Calculated properties

ωB97M-V/C-PCM//B3LYP-D4 run on aqueous oxidation of the Si-Sb bond of SiH2(OH)-SbH2 (a cluster model of antimony-doped silicon) by H2O2 with HF, 3 more H2O in the explicit shell, preassociated etchant at 1 mol/L, alternative to the lowest route, oxidation via several elementary steps (remark: this method missed its lab check) finished: Gibbs energy barrier at 25 °C (largest rise from the reactants or any minimum reached first) = 98.9 kJ/mol
PBE0-D3(BJ)/SMD//B3LYP-D4 run on In–P bond cleavage in In(OH)₂(H₂O)-PH₂ (a cluster model of InP) by HF in aqueous solution, 2 added explicit waters, c(etchant) = 1 mol/L, via initial addition of the new group to the metal (remark: this method missed its lab check; the metal has fewer neighbors than in many solids, so may react far more easily than its film; the metal may hold too few waters; ωB97M-V's barriers on metals are below measured ones) finished: Gibbs energy barrier at 25 °C (largest rise from the reactants or any minimum reached first, even off the path) = 95.4 kJ/mol, log10 of the Eyring rate per bond in s⁻¹ (25 °C, 1 mol/L of etchant) = -3.9
PBE0-D3(BJ)/SMD//B3LYP-D4 run on Ge-Ge bond cleavage in GeH₂(OH)-GeH₃ (a cluster model of germanium) by NH₂O⁻ in aqueous solution, microsolvated by 3 extra waters, 1 mol/L etchant, associative route (remark: this method missed its lab check; ωB97M-V's barriers for Ge and SiGe are far above those from measured etch rates) finished: Gibbs energy barrier at 25 °C (largest rise from the reactants or any minimum reached first) = 76.6 kJ/mol, log10 of the Eyring rate per bond in s⁻¹ (25 °C, 1 mol/L of etchant) = -0.6
r²SCAN-D4/SMD//B3LYP-D4 run on neutral hydrolysis of the Si-O bond of Si(CH₂CH₂CF₃)(OH)₂-OSiH₃ in water (cluster model of a low-k film or silane monolayer), alternative associative route rather than the lowest found, in neat water with 3 additional explicit waters (remark: this method missed its lab check) finished: Gibbs energy barrier at 25 °C (largest rise from the reactants or any minimum reached first) = 89.8 kJ/mol
r²SCAN-D4/SMD//B3LYP-D4 run on aqueous-phase reaction of H₃PO₄, aided by H₃O⁺, with the silicon nitride model compound Si(OH)F₂-NHSiH₃ to break the Si–N bond, associative mechanism, 3 additional explicit waters, preformed etchant complex at 1 mol/L (remark: this method missed its lab check; ωB97M-V's Si-N barriers are far below those from measured etch rates) finished: Gibbs energy barrier at 25 °C (largest rise from the reactants or any minimum reached first) = 51.4 kJ/mol, log10 of the Eyring rate per bond in s⁻¹ (25 °C, 1 mol/L of preassociated etchant) = 3.8
ωB97M-V/SMD//B3LYP-D4 run on aqueous oxidation of the Si-Si bond of SiH-Si under the dimer of a nine-atom cage cut from Si(100) and capped with H (a cluster model of silicon) by peracetic acid, 1 M etchant plus 3 more explicit water molecules, one-step oxidation channel, not the lowest channel identified (remark: this method missed its lab check) finished: Gibbs energy barrier at 25 °C (largest rise from the reactants or any minimum reached first) = 112.8 kJ/mol
LC-ωPBE-D3(BJ)/SMD//B3LYP-D4 run on aqueous-phase Si–N bond scission via acidic hydrolysis with H₃O⁺ at the SiF₂-NH site of a SiF₂NH(SiH₂NH)₃ ring cluster representing silicon nitride, microsolvated by 3 extra waters, 1 mol/L etchant, associative route (remark: this method missed its lab check; ωB97M-V's Si-N barriers are far below those from measured etch rates) finished: Gibbs energy barrier at 25 °C (largest rise from the reactants or any minimum reached first) = 53.7 kJ/mol, log10 of the Eyring rate per bond in s⁻¹ (25 °C, 1 mol/L of etchant) = 3.4
LC-ωPBE-D3(BJ)/SMD//B3LYP-D4 run on the aqueous cleavage of the Si-Si bond of Si(SiH3)F2-SiH3 (a cluster model of silicon) by OH⁻, 2 further explicit waters, etchant at 1 mol/L, an alternative to the lowest path found, associative path (remark: this method missed its lab check; rough, as a constrained structure stands in for a saddle) finished: Gibbs energy barrier at 25 °C (largest rise from the reactants or any minimum reached first) = 56.9 kJ/mol
r²SCAN-D4/SMD//B3LYP-D4 run on HF₂⁻-induced splitting of the Si–N bond of the water-solvated silicon nitride cluster Si(NH₂)₃-NH₂, microsolvated by 2 extra waters, 1 mol/L etchant, associative route (remark: this method missed its lab check; ωB97M-V's Si-N barriers are far below those from measured etch rates) finished: Gibbs energy barrier at 25 °C (largest rise from the reactants or any minimum reached first) = 39.0 kJ/mol, log10 of the Eyring rate per bond in s⁻¹ (25 °C, 1 mol/L of etchant) = 6.0
ωB97M-V/SMD//B3LYP-D4 run on Si–Si oxidation by ClO⁻(aq) in silicon modeled as the SiH₂(OH)-SiH₃ cluster, 3 additional explicit waters, etchant concentration 1 mol L⁻¹, via a stepwise oxidation mechanism, not the lowest route located (remark: this method missed its lab check; only the oxidant's O transfer was searched, and its Cl transfer may be much faster) finished: Gibbs energy barrier at 25 °C (largest rise from the reactants or any minimum reached first) = 44.0 kJ/mol
ωB97M-V/C-PCM//B3LYP-D4 run on water attack on Si(OH)₃-OH with Si–O bond rupture under aqueous conditions, alternative associative route rather than the lowest found, in neat water with 4 additional explicit waters (remark: this method missed its lab check) finished: Gibbs energy barrier at 25 °C (largest rise from the reactants or any minimum reached first) = 99.0 kJ/mol
LC-ωPBE-D3(BJ)/SMD//B3LYP-D4 run on Si–Si oxidation by HO₂⁻(aq) in silicon modeled as the Si(SiH₃)(OH)₂-SiH₃ cluster, 4 more waters included explicitly, 1 mol dm⁻³ etchant, oxidation proceeds stepwise (remark: this method missed its lab check) finished: Gibbs energy barrier at 25 °C (largest rise from the reactants or any minimum reached first) = 55.3 kJ/mol, log10 of the Eyring rate per bond in s⁻¹ (25 °C, 1 mol/L of etchant) = 3.1
ωB97M-V/C-PCM//B3LYP-D4 run on acidic Si–O hydrolysis (cluster: Si(OSiH₃)₂F-OSiH₃, model for: SiO₂, etchant: aq. H₃O⁺), plus 3 explicit H2O, etchant conc. 1 M, proceeding associatively on a path other than the lowest found (remark: this method missed its lab check; probably too high, as the hydronium must stay beside the bond) finished: Gibbs energy barrier at 25 °C (largest rise from the reactants or any minimum reached first) = 106.2 kJ/mol
LC-ωPBE-D3(BJ)/SMD//B3LYP-D4 run on aqueous cleavage of the Si-O bond of Si(OSi(OH)3)2(OH)-OSi(OH)3 (a cluster model of SiO2) by water (helped by H3PO4), plus 3 explicit H2O, etchant conc. 1 M, proceeding associatively on a path other than the lowest found (remark: this method missed its lab check) finished: Gibbs energy barrier at 25 °C (largest rise from the reactants or any minimum reached first) = 86.3 kJ/mol
r²SCAN-D4/SMD//B3LYP-D4 run on the aqueous cleavage of the Si-N bond of Si(OH)3-NHSiH3 (a cluster model of silicon nitride) by OH⁻, 6 further explicit waters, etchant at 1 mol/L, associative path (remark: this method missed its lab check; ωB97M-V's Si-N barriers are far below those from measured etch rates) finished: Gibbs energy barrier at 25 °C (largest rise from the reactants or any minimum reached first) = 62.1 kJ/mol, log10 of the Eyring rate per bond in s⁻¹ (25 °C, 1 mol/L of etchant) = 1.9
ωB97M-V/C-PCM//B3LYP-D4 run on aqueous Zr-O scission with F⁻ as the etching species (Zr(OH)₃-OZr(OH)₃ cluster for ZrO₂), 4 added explicit waters, c(etchant) = 1 mol/L, via initial addition of the new group to the metal (remark: this method missed its lab check; the metal has fewer neighbors than in many solids, so may react far more easily than its film; the metal may hold too few waters; ωB97M-V's barriers on metals are below measured ones; forms with a further bridge, which can be much lower, were left out) finished: Gibbs energy barrier at 25 °C (largest rise from the reactants or any minimum reached first) = 54.1 kJ/mol, log10 of the Eyring rate per bond in s⁻¹ (25 °C, 1 mol/L of etchant) = 3.3